Computed values

With r2SCAN+rVV10, we obtain for SrZnF4 (I41/a) a heat of formation of -3.43 eV atom⁻¹.
With r2SCAN+rVV10, we obtain for orthorhombic lead selenide (PbSe) (Cmcm) a heat of formation of -0.63 eV atom⁻¹. In experiments on PbSe (Fm-3m), the formation enthalpy is -24.6 kcal/mol (298 K).
Calculations on monoclinic osmium digermanide (OsGe2) (C2/m) with r2SCAN+rVV10 yield a heat of formation of -0.07 eV atom⁻¹.
With r2SCAN, we obtain for monoclinic Sr2(PO4)I (P21/c) a heat of formation of -2.96 eV atom⁻¹.
With PBEsol, we obtain for tetragonal Dy3ScV4O16 (P-4m2) a heat of formation of -3.05 eV atom⁻¹.
Calculations on monoclinic ZrSeS (P2/m) with r2SCAN+rVV10 yield a heat of formation of -1.64 eV atom⁻¹.
With r2SCAN+rVV10, we obtain for WPt (Pmma) (no spin) a heat of formation of -0.25 eV atom⁻¹.
With r2SCAN, we obtain for rhombohedral SrCu4As2 (R-3m) a heat of formation of -0.41 eV atom⁻¹.
Calculations on tetragonal CuThNTe (P4/nmm) with r2SCAN+rVV10 yield a heat of formation of -1.34 eV atom⁻¹.
Calculations on cubic Au2CuAl (Fm-3m) with r2SCAN yield a heat of formation of -0.26 eV atom⁻¹.
Calculations on K2MoO4 (P21/c) with r2SCAN yield a heat of formation of -2.27 eV atom⁻¹. As measured, K2MoO4 (C2/m) has a formation enthalpy of -1498.7 kJ/mol (298 K).
Calculations on orthorhombic Mg3PN (Pnma) with r2SCAN+rVV10 yield a heat of formation of -0.92 eV atom⁻¹.
With r2SCAN, we obtain for orthorhombic YRhSi (Pnma) a heat of formation of -1.11 eV atom⁻¹.
With r2SCAN+rVV10, we obtain for Mg2InNbO6 (R3) a heat of formation of -2.72 eV atom⁻¹.
With r2SCAN, we obtain for rhombohedral GaAlO3 (R3c) a heat of formation of -2.68 eV atom⁻¹.
Calculations on tetragonal Re2Al2Si (I4mm) (no spin) with r2SCAN yield a heat of formation of -0.27 eV atom⁻¹.